Compound; Case; Method; Remark; Result
bare TiN(100); "reaction Ru(EtCp)(NC4H4) → C11H12NRu* + H* (by C-H scission, on the surface's metal atoms; Ru(EtCp)(NC4H4) = (ethylcyclopentadienyl)(pyrrolyl)ruthenium) at a full inhibitor layer of butanethiol (bound by BuSH → C4H9S* + ½ H2; 5.6 per nm²), 1.78 nm² cell, gas at 10 Pa"; transition-state theory on optB88-vdW//r2SCAN+rVV10; "not checked against measurements; a structure isn't fully relaxed; from a constrained structure, not a true saddle; its electronic state is in doubt; the final products' energy is unknown; the inhibitors move aside, over an unknown barrier; the reference layer relaxed to a lower form; with estimated vibrations"; "log10 of the site-normalized net reaction rate in s⁻¹ at 150 °C, with competing channels neglected -68.7; log10 of the site-normalized net reaction rate in s⁻¹ at 250 °C, with competing channels neglected -55.8; log10 of the site-normalized net reaction rate in s⁻¹ at 350 °C, with competing channels neglected -46.9"
clean (110) surface of tungsten; "reaction [C4H9S]* + Ru(tmm)(CO)3 → [C4H9S]Ru(tmm)(CO)2* + CO (Ru(tmm)(CO)3 = tricarbonyl(trimethylenemethane)ruthenium) at a full inhibitor layer of butanethiol (bound by BuSH → C4H9S* + ½ H2; 6.1 per nm²), 1.48 nm² cell, gas at 10 Pa"; transition-state theory on optB88-vdW//r2SCAN+rVV10; "not checked against measurements; from a constrained structure, not a true saddle; with estimated vibrations"; common logarithm of the forward reaction rate coefficient (per second, from the adsorbed state) at 250 °C -70.6
amorphous HfO2 with 6.7 OH per nm²; "H2O adsorbed on a full inhibitor layer of 1-hexyne (bound by BuCCH + OH* → C6H9* + H2O; 5.0 per nm²), 1.19 nm² cell"; transition-state theory on ωB97M-V//r2SCAN+rVV10; "r2SCAN+rVV10 missed its lab check on layers' densities and losses; one patch of a glass that a learned potential made; the reference surface relaxed to a lower form"; "activation energy of non-dissociative desorption at 250 °C (Arrhenius) 0.81 eV; 150 °C rate constant for desorption as the intact molecule, as log10(k/s⁻¹) 6.9; 250 °C rate constant for desorption as the intact molecule, as log10(k/s⁻¹) 8.8; 350 °C rate constant for desorption as the intact molecule, as log10(k/s⁻¹) 10.1; 450 °C rate constant for desorption as the intact molecule, as log10(k/s⁻¹) 10.9"
clean (0001) surface of ruthenium; "reaction [C4H9S]* + TiI4 → I* + [C4H9S]TiI3 at a full inhibitor layer of butanethiol (bound by BuSH → C4H9S* + ½ H2; 5.7 per nm²), less one molecule per cell,, 1.57 nm² cell, gas at 10 Pa"; transition-state theory on optB88-vdW//r2SCAN+rVV10; "not checked against measurements; from a constrained structure, not a true saddle; the adsorbed precursor is ionized, so this holds only at about one per cell; the products lie above the transition state; the top may be a constrained point on the way into the layer; with estimated vibrations"; "Arrhenius activation energy of the reaction from the adsorbed state at 400 °C 1.10 eV; common logarithm of the forward reaction rate coefficient (per second, from the adsorbed state) at 400 °C 4.5"